At the rev-vdW-DF2 level, the band of the antisymmetric deformation of CH3 bonded to O (4 modes per cell) at the reacting site after the step O-H* + SiPh(OMe)3 → O-SiPh(OMe)2* + MeOH on amorphous SiO2 with 4.1 OH per nm² (1.5 nm² cell) (remark: not checked against measurements; one small patch, and a learned potential made the glass; the product may have lower forms) shows an IR intensity per cell with the field normal to the surface of 7.3 km/mol.

At the DFT (PBEsol) level, the band of the bend of SiH bonded to three Si (4 modes per cell) at the reacting site before the step Si2H6(g) → SiH3* + SiH3* (at two bonded surface atoms (bare Ge and bare Ge)) on otherwise H-covered Si(110) (1.3 nm² cell) (remark: not checked against measurements) shows an IR intensity per cell with the field normal to the surface of 1.5 km/mol.

At the DFT (PBEsol) level, the band of the skeletal bend at Hf bonded to three Cl and two O (mixed with the antisymmetric Hf-O stretch of O bonded to three Hf; skeletal bend at Hf bonded to Cl and six O; the higher in wavenumber of 2 such; one mode per cell) at the reacting site after the step HfCl4 → HfCl3* + Cl* on clean (-111) surface of HfO2 in the monoclinic phase (1.3 nm² cell) (remark: not checked against measurements; the product may have lower forms; less sure, as it couples to atoms that were held) shows an IR intensity per cell with the field normal to the surface of 32 km/mol.

According to DFT (PBEsol), the band of the P-H stretch of PH bonded to Ga, In and P (one mode per cell) at the reacting site before the step PH3(g) + H* → PH2* + H2(g) (at a surface P atom; with one H on each dimer) on H-covered In0.5Ga0.5P(001)-2×2 (1.3 nm² cell) (remark: not checked against measurements; rough, from few k-points) has an I_IR per cell (in-plane, x + y) of 3.5 km/mol.

According to rev-vdW-DF2, the band of the antisymmetric Hf-Cl stretch of Cl bonded to Hf (2 modes per cell) at the reacting site after the step C-H* + HfCl4 → C-HfCl3* + HCl on H-terminated diamond(111) (one H per surface C atom) (0.9 nm² cell) (remark: not checked against measurements; the product may have lower forms) has an IR intensity per cell with the field normal to the surface of 0.3 km/mol.

According to DFT (PBEsol), the band of the antisymmetric Si-N stretch of NH bonded to two Si (mixed with the Si-O stretch of OH bonded to Si; 2 modes per cell) on a-Si2N2O with NH2, OH and NH surface densities of 1.7, 3.4 and 3.4 nm⁻² (1.2 nm² cell) (remark: not checked against measurements; one small patch, and a learned potential made the glass) has an IR intensity per cell with the field normal to the surface of 53 km/mol.

According to DFT (PBEsol), the band of the antisymmetric deformation of CH3 bonded to N (12 modes per cell) at the reacting site after the step O-H* + Hf(NMe2)4 → O-Hf(NMe2)3* + HNMe2 on Ge(100)-2×1 saturated with one OH and one H per dimer (OH groups aligned on one side of the row) (1.3 nm² cell) (remark: not checked against measurements; the product may have lower forms; rough, from few k-points) has an I_IR per cell (in-plane, x + y) of 91 km/mol.

At the rev-vdW-DF2 level, the band of the Si-H stretch of SiH bonded to Ge and two Si (one mode per cell) at the reacting site after the step Si2H6(g) → Si2H5* + H* (at the two atoms of one dimer (bare Si and bare Si)) on clean Si0.75Ge0.25(001)-2×1 (2.4 nm² cell) (remark: not checked against measurements; the product may have lower forms) shows an IR intensity per cell with the field normal to the surface of 11 km/mol.

According to rev-vdW-DF2, the band of the antisymmetric Si-Cl stretch of Cl bonded to Si (one mode per cell) at the reacting site after the step SiH2Cl2(g) → SiHCl2* + H* (at the two atoms of one dimer (bare Si and bare Si)) on clean Si0.25Ge0.75(001)-2×1 (2.5 nm² cell) (remark: not checked against measurements; the product may have lower forms) has an IR intensity per cell with the field normal to the surface of 0.2 km/mol.

At the DFT (PBEsol) level, the band of the N-H stretch of weakly hydrogen-bonded NH bonded to two Si (9 modes per cell) on β-Si3N4(0001) with 6.0 Cl and 6.0 NH per nm² (1.5 nm² cell) (remark: not checked against measurements) shows an IR intensity per cell with the field normal to the surface of 99 km/mol.

At the DFT (PBEsol) level, the band of the torsion of OH bonded to Ga (one mode per cell) at the reacting site after the step H2O(g) → OH* + H* (at two bonded surface atoms (bare Ga and bare N)) on clean GaN(10-10) (1.3 nm² cell) (remark: not checked against measurements; the product may have lower forms) shows an IR intensity per cell with the field normal to the surface of 0.0 km/mol.

According to r2SCAN+rVV10, the band of the bend of NH bonded to three Al (the highest in wavenumber of 3 such; one mode per cell) at the reacting site after the step N-H* + HfCl4 → N-HfCl3* + HCl on AlN(10-10) passivated with one NH2 group on every outermost Al and one H atom on every outermost N (0.9 nm² cell) (remark: not checked against measurements; noisy force constants; the product may have lower forms) has an IR intensity per cell with the field normal to the surface of 0.3 km/mol.

At the DFT (PBEsol) level, the band of the bend of OH bonded to two Al and Hf (mixed with the symmetric Hf-O stretch of O bonded to two Al and Hf; the 2nd highest in wavenumber of 3 such; 2 modes per cell) at the reacting site after the step O-H* + O-HfCl3* → (O)2HfCl2* + HCl (earlier: HfCl4 binds at O-H and loses Cl as HCl) on hydroxylated α-Al2O3(0001) with a bridging OH density of 15.3 nm⁻² (1.4 nm² cell) (remark: not checked against measurements; the product may have lower forms; rough, from few k-points) shows an I_IR per cell (in-plane, x + y) of 240 km/mol.

According to DFT (PBEsol), the band of the antisymmetric deformation of CH3 bonded to three Ru (the lower in wavenumber of 2 such; one mode per cell) at the reacting site before the step Me* + H* → CH4 (earlier: CH4 dissociates at a bond to H) on pristine Ru(0001) slab (1.0 nm² cell) (remark: not checked against measurements) has an IR intensity per cell with the field normal to the surface of 0.3 km/mol.

At the DFT (PBEsol) level, the band of the umbrella of SiH3 bonded to Si (one mode per cell) at the reacting site after the step SiH4(g) → SiH3* + H* (at the two atoms of one dimer (bare Si and bare Si)) on clean Si0.5Ge0.5(001)-2×1 (2.5 nm² cell) (remark: not checked against measurements; the product may have lower forms; rough, from few k-points) shows an I_IR per cell (in-plane, x + y) of 170 km/mol.